Calculated properties

Within SOGGA11, LaRh2P2 (Cmme, No. 67) is found to have an electronic density of states near the Fermi level (within about 0.4 eV) of 0.528 states/eV per atom. Within v2-sregTM, Zr3VN4 (Pm-3m, No. 221) (remark: not the ground state) is found to have a reflectance R at λ = 589 nm of 65.31 %, a n(589 nm) of 0.815, an optical extinction coefficient at a wavelength of 589 nm of 2.471, a n(193 nm) of 2.620 and an optical extinction coefficient at a wavelength of 193 nm of 1.758.